Simulation summary

DFT-r2SCAN predicts that an O atom (bonded to 1 Ga and 2 Zn; 3.48 Å from the defect) at an O vacancy holding one H (charge +1; as H on metal; the missing O was bonded to 1 In, 1 Ga and 1 Zn; nearest metals Ga at 1.8 Å, In at 2.1 Å, Zn at 2.3 Å, Ga at 3.1 Å and In at 3.7 Å) in amorphous indium gallium zinc oxide with an atomic ratio of In:Ga:Zn = 3:2:1 (remark: not checked against measurements; a learned potential made the glass; without the cell's charged background, about 0.2 eV higher per unit of positive charge; with the core hole its sign may differ) has an initial-state O 1s binding-energy shift (relative to its element's mean in the defect-free film) of -0.38 eV and an initial-state O 1s binding-energy shift (relative to the same atom without the defect) of -0.10 eV.
DFT-r2SCAN predicts that an O atom (bonded to 1 Ga and 3 Zn; 3.34 Å from the defect) at an O vacancy (charge +2; the missing O was bonded to 1 Ga and 3 Zn; nearest metals Zn at 2.0 Å, Zn at 2.5 Å, Zn at 2.8 Å, Zn at 2.8 Å and Ga at 3.0 Å) in amorphous indium gallium zinc oxide with an atomic ratio of In:Ga:Zn = 1:3:6 (remark: not checked against measurements; a learned potential made the glass; includes a lasting rearrangement of the glass; without the cell's charged background, about 0.2 eV higher per unit of positive charge; with the core hole its sign may differ) has an initial-state O 1s binding-energy shift (relative to its element's mean in the defect-free film) of 0.84 eV and an initial-state O 1s binding-energy shift (relative to the same atom without the defect) of 0.24 eV.
DFT-r2SCAN predicts that an O atom (bonded to 3 Ga; 3.83 Å from the defect) at interstitial H (charge -1; as H on metal; nearest metals Ga at 1.6 Å, Ga at 1.8 Å, Ga at 3.3 Å, Ga at 3.3 Å and Ga at 3.4 Å) in non-crystalline Ga₂O₃ (remark: not checked against measurements; a learned potential made the glass; usually not the lowest form at this charge; without the cell's charged background, about 0.2 eV higher per unit of positive charge; with the core hole its sign may differ) has an initial-state O 1s binding-energy shift (relative to its element's mean in the defect-free film) of 0.36 eV and an initial-state O 1s binding-energy shift (relative to the same atom without the defect) of -0.11 eV.
DFT-r2SCAN predicts that an O atom (bonded to 2 In, 1 Ga and 1 Zn; to 2 In and 1 Zn without the defect; 3.63 Å from the defect) at interstitial H (charge +1; as a hydroxyl; nearest metals Ga at 2.5 Å, Zn at 2.6 Å, Zn at 2.8 Å, In at 2.9 Å and In at 2.9 Å) in amorphous In-Ga-Zn oxide (In:Ga:Zn = 2:3:1) (remark: not checked against measurements; a learned potential made the glass; without the cell's charged background, about 0.2 eV higher per unit of positive charge; with the core hole its sign may differ) has an initial-state O 1s binding-energy shift (relative to its element's mean in the defect-free film) of 0.11 eV and an initial-state O 1s binding-energy shift (relative to the same atom without the defect) of 0.30 eV.
DFT-r2SCAN predicts that an O atom (bonded to 2 In and 1 Zn; 2.87 Å from the defect) at an O vacancy holding one H (charge -1; as H on metal; the missing O was bonded to 2 In and 2 Zn; nearest metals In at 1.7 Å, In at 2.1 Å, Zn at 2.3 Å, Zn at 2.3 Å and In at 3.2 Å) in amorphous indium gallium zinc oxide with an atomic ratio of In:Ga:Zn = 4:2:3 (remark: not checked against measurements; a learned potential made the glass; metals trap two of the electrons, and in HSE06 such forms are almost never as stable as charge +1; without the cell's charged background, about 0.2 eV higher per unit of positive charge; with the core hole its sign may differ) has an initial-state O 1s binding-energy shift (relative to its element's mean in the defect-free film) of -0.42 eV and an initial-state O 1s binding-energy shift (relative to the same atom without the defect) of -0.10 eV.
DFT-r2SCAN predicts that an O atom (bonded to 2 In and 1 Ga; 2.80 Å from the defect) at an O vacancy with one H 4.1 Å away (charge -1; as H on metal; the missing O was bonded to 2 Ga and 1 Zn; the metals nearest to the vacant site are In at 2.0 Å, In at 2.1 Å, In at 2.4 Å, Ga at 2.8 Å and Ga at 3.5 Å) in non-crystalline InGaZnO₄ (remark: not checked against measurements; a learned potential made the glass; it may ionize in a larger cell; metals trap two of the electrons, and in HSE06 such forms are almost never as stable as charge +1; without the cell's charged background, about 0.2 eV higher per unit of positive charge; with the core hole its sign may differ) has an initial-state O 1s binding-energy shift (relative to its element's mean in the defect-free film) of -0.32 eV and an initial-state O 1s binding-energy shift (relative to the same atom without the defect) of -0.25 eV.
DFT-r2SCAN predicts that an O atom (bonded to 2 Ga and 1 Zn; 3.92 Å from the defect) at an O vacancy holding one H (charge +1; as H on metal; the missing O was bonded to 1 Ga and 2 Zn; nearest metals Ga at 1.7 Å, Zn at 2.0 Å, Zn at 2.1 Å, Ga at 3.0 Å and Zn at 3.4 Å) in amorphous GaZnO_x (Ga/Zn = 1/2) (remark: not checked against measurements; a learned potential made the glass; without the cell's charged background, about 0.2 eV higher per unit of positive charge; with the core hole its sign may differ) has an initial-state O 1s binding-energy shift (relative to its element's mean in the defect-free film) of 0.07 eV and an initial-state O 1s binding-energy shift (relative to the same atom without the defect) of 0.01 eV.
DFT-r2SCAN gives an O atom (bonded to 1 Ga and 2 Zn; 3.80 Å from the defect) at interstitial H (charge -1; as a hydroxyl; nearest metals Zn at 2.2 Å, Zn at 2.4 Å, Ga at 2.5 Å, Ga at 3.0 Å and Ga at 3.0 Å) in amorphous Ga-Zn oxide (Ga:Zn = 1:1) (remark: not checked against measurements; a learned potential made the glass; metals trap two of the electrons; includes a lasting rearrangement of the glass; without the cell's charged background, about 0.2 eV higher per unit of positive charge; with the core hole its sign may differ) an initial-state O 1s binding-energy shift (relative to its element's mean in the defect-free film) of -0.03 eV and an initial-state O 1s binding-energy shift (relative to the same atom without the defect) of 0.34 eV.
DFT-r2SCAN predicts that an O atom (bonded to 2 Ga and 1 Zn; 2.82 Å from the defect) at an O vacancy holding two H (charge +2; as one H on metal and a hydroxyl; the missing O was bonded to 2 Ga and 1 Zn; nearest metals Ga at 1.6 Å, Zn at 2.7 Å, Ga at 2.8 Å, Ga at 2.8 Å and Ga at 3.1 Å) in amorphous indium gallium zinc oxide with an atomic ratio of In:Ga:Zn = 1:2:1 (remark: not checked against measurements; a learned potential made the glass; without the cell's charged background, about 0.2 eV higher per unit of positive charge; with the core hole its sign may differ) has an initial-state O 1s binding-energy shift (relative to its element's mean in the defect-free film) of 0.42 eV and an initial-state O 1s binding-energy shift (relative to the same atom without the defect) of 0.34 eV.
DFT-r2SCAN gives an O atom (bonded to 3 Ga; 3.47 Å from the defect) at interstitial H (charge -1; as H on metal; nearest metals In at 1.8 Å, In at 2.0 Å, Ga at 2.8 Å, Ga at 2.8 Å and In at 3.2 Å) in amorphous InGaO_x (In/Ga = 1/5) (remark: not checked against measurements; a learned potential made the glass; usually not the lowest form at this charge; includes a lasting rearrangement of the glass; without the cell's charged background, about 0.2 eV higher per unit of positive charge; with the core hole its sign may differ) an initial-state O 1s binding-energy shift (relative to its element's mean in the defect-free film) of 0.57 eV and an initial-state O 1s binding-energy shift (relative to the same atom without the defect) of 0.16 eV.
DFT-r2SCAN gives an O atom (neighbours Zn at 1.97 Å (which has 4 O), Zn at 2.01 Å (4 O), Zn at 2.02 Å (3 O), Zn at 2.06 Å (5 O); 2.65 Å from the defect) at an O vacancy holding one H (charge -1; as H on metal; the missing O was bonded to 1 In and 3 Zn; nearest metals Zn at 1.8 Å, Zn at 2.0 Å, Zn at 2.2 Å, In at 2.7 Å and Zn at 3.0 Å) in amorphous In-Zn oxide (In:Zn = 1:5) (remark: not checked against measurements; a learned potential made the glass; it may ionize in a larger cell; metals trap two of the electrons, and in HSE06 such forms are almost never as stable as charge +1; includes a lasting rearrangement of the glass; without the cell's charged background, about 0.2 eV higher per unit of positive charge; with the core hole its sign may differ) an initial-state O 1s binding-energy shift (relative to its element's mean in the defect-free film) of 0.24 eV and an initial-state O 1s binding-energy shift (relative to the same atom without the defect) of 0.44 eV.
DFT-r2SCAN gives an O atom (bonded to 3 In and 1 Zn; 4.00 Å from the defect) at an O vacancy holding one H (charge -1; as H on metal; the missing O was bonded to 4 In; nearest metals In at 1.8 Å, In at 1.9 Å, In at 2.1 Å, In at 2.8 Å and Ga at 3.7 Å) in amorphous indium gallium zinc oxide with an atomic ratio of In:Ga:Zn = 5:1:3 (remark: not checked against measurements; a learned potential made the glass; it may ionize in a larger cell; metals trap two of the electrons, and in HSE06 such forms are almost never as stable as charge +1; without the cell's charged background, about 0.2 eV higher per unit of positive charge; with the core hole its sign may differ) an initial-state O 1s binding-energy shift (relative to its element's mean in the defect-free film) of -0.07 eV and an initial-state O 1s binding-energy shift (relative to the same atom without the defect) of -0.09 eV.
DFT-r2SCAN gives an O atom (bonded to 3 In and 1 Zn; 2.98 Å from the defect) at interstitial H (charge -1; as a hydroxyl; nearest metals Zn at 2.4 Å, In at 2.6 Å, In at 2.9 Å, In at 3.0 Å and In at 3.0 Å) in amorphous InZnO_x (In/Zn = 5/1) (remark: not checked against measurements; a learned potential made the glass; the structure isn't a minimum in HSE06; it may ionize in a larger cell; metals trap two of the electrons, and in HSE06 such forms are almost never as stable as charge +1; includes a lasting rearrangement of the glass; without the cell's charged background, about 0.2 eV higher per unit of positive charge; with the core hole its sign may differ) an initial-state O 1s binding-energy shift (relative to its element's mean in the defect-free film) of -0.21 eV and an initial-state O 1s binding-energy shift (relative to the same atom without the defect) of -0.25 eV.
DFT-r2SCAN predicts that an O atom (bonded to 4 Zn; 3.22 Å from the defect) at interstitial H (charge -1; as a hydroxyl; nearest metals Zn at 2.5 Å, Zn at 2.5 Å, In at 2.7 Å, In at 2.9 Å and Zn at 3.0 Å) in amorphous InZnO_x (In/Zn = 1/2) (remark: not checked against measurements; a learned potential made the glass; it may ionize in a larger cell; metals trap two of the electrons, and in HSE06 such forms are almost never as stable as charge +1; includes a lasting rearrangement of the glass; without the cell's charged background, about 0.2 eV higher per unit of positive charge; with the core hole its sign may differ) has an initial-state O 1s binding-energy shift (relative to its element's mean in the defect-free film) of -0.43 eV and an initial-state O 1s binding-energy shift (relative to the same atom without the defect) of -0.59 eV.
DFT-r2SCAN gives an O atom (bonded to 2 In and 2 Zn; 3.44 Å from the defect) at an O vacancy holding one H (charge -1; as H on metal; the missing O was bonded to 1 In and 2 Zn; nearest metals Zn at 1.6 Å, Zn at 1.8 Å, In at 1.8 Å, Zn at 2.8 Å and In at 2.9 Å) in amorphous indium gallium zinc oxide with an atomic ratio of In:Ga:Zn = 1:1:4 (remark: not checked against measurements; a learned potential made the glass; metals trap two of the electrons, and in HSE06 such forms are almost never as stable as charge +1; without the cell's charged background, about 0.2 eV higher per unit of positive charge; with the core hole its sign may differ) an initial-state O 1s binding-energy shift (relative to its element's mean in the defect-free film) of -0.37 eV and an initial-state O 1s binding-energy shift (relative to the same atom without the defect) of -0.03 eV.
DFT-r2SCAN gives an O atom (bonded to 2 Ga and 1 Zn; 3.79 Å from the defect) at an O vacancy (charge 0; the missing O was bonded to 3 Ga; nearest metals Ga at 1.2 Å, Ga at 1.7 Å, Ga at 3.0 Å, Zn at 3.1 Å and Ga at 3.5 Å) in amorphous indium gallium zinc oxide with an atomic ratio of In:Ga:Zn = 1:4:1 (remark: not checked against measurements; a learned potential made the glass; with the core hole its sign may differ) an initial-state O 1s binding-energy shift (relative to its element's mean in the defect-free film) of 0.26 eV and an initial-state O 1s binding-energy shift (relative to the same atom without the defect) of -0.13 eV.